DFT results

With harmonic transition-state theory on RPBE//rev-vdW-DF2, we obtain for the reaction SiIN(C(CH3)(NCH(CH3)2))(CH(CH3)2)* → SiN(C(CH3)(NCH(CH3)2))(CH(CH3)2)* + I* on Ni-terminated δ-Ni2Si(100) (axes b < a < c) (remark: the surface itself rearranges; the barrier may be too low, as DFT didn't follow the whole path) a log10(k$_{rev}$/s⁻¹) at 300 °C, per site at unit coverages of 3.3.